| Compound | Space group | Method | Zero-frequency electronic birefringence Δn(0) | 589 nm birefringence |
|---|---|---|---|---|
| LiMn2F7 | C2/c | r²SCAN+U shifted to the HSE06 gap | 0.067 | 0.079 |